Task: estimate the DFT-r2SCAN result for gold vanadium oxide (AuV₃O₉) (space group C2/c).
Answer: hole mass (at 11° from the normal to the bc plane) 0.76 m_e and hole mass (along b) 16 m_e

Task: estimate the r2SCAN+rVV10 result for LaPuH₂I₄ (space group P-6m2).
Answer: hole mass (in the ab plane) 25 m_e

Task: estimate the DFT-r2SCAN result for zinc ruthenium oxide (ZnRu₂O₆) (space group P4₂/mnm).
Answer: hole mass (in the ab plane) 2.1 m_e

Q: What does r2SCAN+rVV10 give for Sr6S5 (space group C2/m)?
A: The hole mass (at 15° from the normal to the ab plane) is 2.6 m_e, the hole mass (at 15° from a) is 5.0 m_e and the hole mass (along b) is 5.7 m_e.

Task: estimate the DFT-r2SCAN result for neodymium tantalum oxide (NdTaO₄) (space group P2₁/c).
Answer: hole mass (along b) 2.9 m_e, hole mass (at 2° from [101]) 3.4 m_e and hole mass (along [10−1]) 5.7 m_e

Q: What does r2SCAN+rVV10 give for indium tin selenide (InSnSe₃) (space group P-31m)?
A: The hole mass (in the ab plane) is 2.5 m_e and the hole mass (along c) is 0.48 m_e.

Task: estimate the DFT-r2SCAN result for double perovskite LiSm₂IrO₆.
Answer: hole mass (at 18° from a) 4.3 m_e and hole mass (at 18° from the normal to the ab plane) 16 m_e

Task: estimate the r2SCAN+rVV10 result for orthorhombic antiperovskite Ba₃SiO.
Answer: hole mass (along c) 0.55 m_e, hole mass (along b) 0.79 m_e and hole mass (along a) 0.82 m_e

Q: What does r2SCAN+rVV10 give for rubidium thallium palladium bromide (RbTlPdBr₄) (space group Pmmm)?
A: The hole mass (along a) is 1.6 m_e, the hole mass (along b) is 2.3 m_e and the hole mass (along c) is 3.2 m_e.

Task: estimate the r2SCAN+rVV10 result for HgAsBr (space group P21/m).
Answer: hole mass (at 6° from c) 0.32 m_e, hole mass (at 6° from the normal to the bc plane) 0.97 m_e and hole mass (along b) 2.5 m_e

Q: What does r2SCAN+U give for BaMnNpO5 (space group C2/c)?
A: The hole mass (at 11° from the normal to the bc plane) is 1.4 m_e, the hole mass (along b) is 3.3 m_e and the hole mass (at 11° from c) is 7.7 m_e.

Q: What does DFT-r2SCAN give for Cu₂(SO₄)₃ (space group R-3)?
A: The hole mass (in the ab plane) is 8.1 m_e and the hole mass (along c) is 5.5 m_e.

Task: estimate the r2SCAN+rVV10 result for C₁₀H₁₀ClNO₄ (space group P2₁/m).
Answer: hole mass (along a) 5.9 m_e and hole mass (along b) 33 m_e

Task: estimate the r2SCAN+rVV10 result for rubidium neptunium plutonium selenide (Rb₂NpPu₂Se₆) (space group C2/m).
Answer: hole mass (along a) 10 m_e and hole mass (along b) 15 m_e

Q: What does r2SCAN+rVV10 give for sodium bismuth tin sulfide (NaBiSnS₃) (space group P2₁/m)?
A: The hole mass (at 2° from c) is 0.55 m_e, the hole mass (along b) is 1.4 m_e and the hole mass (at 2° from the normal to the bc plane) is 2.8 m_e.

Task: estimate the DFT-r2SCAN result for BaTeO3 (space group P21/c).
Answer: hole mass (at 4° from a) 3.1 m_e, hole mass (along b) 21 m_e and hole mass (at 4° from the normal to the ab plane) 24 m_e